{"compound": "a Si vacancy near the interface of HfO2/SiO2 on Si0.75Ge0.25(001) strained to Si", "system": "4.5 Å into the Si0.75Ge0.25 from interface 4, the lower (001) face of Si0.75Ge0.25 against SiO2, at a site bonded to 1 Ge + 3 Si", "method": "HSE06", "remark": "one site in one model; includes a wider rearrangement of the stack; not converged with the cell's size; this method missed its lab check", "vertical trap level above EV of Si0.75Ge0.25, charge state -1 → -2 [eV]": 0.80, "E_relax after vertical transition (-1 → -2) [eV]": 0.07, "vertical trap level above EV of Si0.75Ge0.25, charge state -2 → -1 [eV]": 0.57, "E_relax after vertical transition (-2 → -1) [eV]": 0.16, "ΔQ = (Σ mi ΔR_i²)^½ between charge states -1 and -2 [amu^½ Å]": 2.3}